compound, symmetry, system, theory, remark, result
AlO₆ScZn₃, #160, -, hybrid DFT (HSE06), -, computed widest gap near the Fermi level 3.912 eV; computed gap between filled and empty levels 3.912 eV
Br₂Cl₂Re, #71, "neutral Cl-on-Br antisite (site 1 of 2), 30-atom host supercell", r2SCAN+rVV10, -, net spin moment of the cell 0.000 μB; largest spin moment on one atom 1.206 μB
AlAs₄In₅Sb₂, #156, "neutral In monovacancy (site 2 of 5), 36-atom host supercell", DFT (r2SCAN), -, mean outward shift of the defect site's first shell of neighbours -0.213 Å; largest shift of a host atom 0.396 Å
Co₅Fe₃, #166, "neutral Fe monovacancy (site 2 of 2), supercell size: 32 atoms, chemical potential limit: Fe-rich", r2SCAN+rVV10, -, defect formation energy 2.22 eV
LiNbO₂, #194, "Mn incorporated on the Li sublattice, doped with 25% manganese", r2SCANh, doubtful, computed widest gap near the Fermi level 0.524 eV; computed gap between filled and empty levels 0.524 eV
Ca₂PdZn₇, #115, "neutral Pd-on-Zn antisite (site 1 of 5), vs. pure elements, 30 atoms/cell", PET-OMat-S (machine-learned potential), -, defect formation energy -0.76 eV
GePtSn, #216, -, WC, -, density of states within about 0.2 eV of the Fermi level 0.410 states/eV per atom; mean Fermi velocity 7.859 10⁵ m/s
NdTe, -, "film with its surfaces parallel to the (001) planes, about 10 Å thick, with lanthanum in place of the outermost neodymium", DFT (PBEsol), -, spin polarisation near the Fermi level 69.49 %; largest spin moment on one atom 3.474 μB
Fe₅GeNi₆, -, "film with its surfaces parallel to the (001) planes, approximately 10 Å thick, indexed in the ordered unit cell, with Mn on the outermost Fe sites", DFT (r2SCAN), -, net moment 1.71 μB per atom
MgTi2Sn, P4/mmm, -, DFT-LDA, -, density of states within about 0.4 eV of the Fermi level 1.070 states/eV per atom
MoNb₁₄Rh, #123, "neutral Nb monovacancy (site 1 of 5), 32-atom host supercell", AM05, -, density of states within about 0.4 eV of the Fermi level 1.129 states/eV per atom
AgCs₂CuO₂, #69, -, vdW-DF3-opt1, -, energy of mixing from CsAgO and CsCuO in the I4/mmm structure -6.646 meV/atom
S₃Sc₂, #164, "ultrathin sheet, 3-layer", rMS-RPBEl, -, hole mass (harmonic mean over directions) 1.156 m_e
(010) CoTeY₃ surface, #11, t_film = 3.9 Å, hybrid DFT (HSE06), -, density of states within about 0.2 eV of the Fermi level 0.592 states/eV per atom
BaF₆V₂, #162, "neutral H interstitial, vs. pure elements, 27 atoms/cell", DFT (PBEsol), not the ground state, defect formation energy 0.01 eV
LaAu2, Imma, "(110) surface, 7.8 Å film", DFT (PBEsol), -, surface energy 1.10 J/m²
(112̄0) In₂Ni₆SbSn surface, #187, t_film = 4.1 Å, hybrid DFT (HSE06), -, computed band gap 0.00 eV
MoN₃Ta₂, #26, -, DFT (r2SCAN), -, density of states within about 0.4 eV of the Fermi level 0.411 states/eV per atom
(112̄0) KP₃Zn₄ surface, #166, t_film = 6.0 Å, r2SCAN+rVV10, -, surface energy 0.74 J/m²
CaInMgSc, #216, "Ag incorporated on the Mg sublattice, on 1 of 8 sublattice sites", hybrid DFT (HSE06), -, substitution energy -0.54 eV
rhombohedral CrI₃, -, "ultrathin sheet, 2-layer", r2SCAN+rVV10, -, electron affinity 4.67 eV
MnSi2, I4/mmm, "(001) surface, 7.3 Å film", DFT (PBEsol), -, mean distance to the nearest neighbour 2.426 Å; distance between the film's outermost nuclei 6.249 Å; shortest distance between two atoms 2.402 Å
(112̄0) Cd₄STe₄Zn surface, #160, t_film = 6.6 Å, DFT-LDA, -, ionization potential 5.49 eV
CuLa₃Se₇Si, #173, -, rSCAN, -, computed widest gap near the Fermi level 1.804 eV; computed gap between filled and empty levels 1.804 eV